Calculated properties

## TiRu (Pm-3m), at the lattice parameters of TiCo
DFT-LDA results
density of states within about 0.2 eV of the Fermi level: 0.259 states/eV per atom
mean Fermi velocity: 7.849 10⁵ m/s

## K2IBr (P4/mmm)
LAK results
hole mass (harmonic mean over directions): 1.125 m_e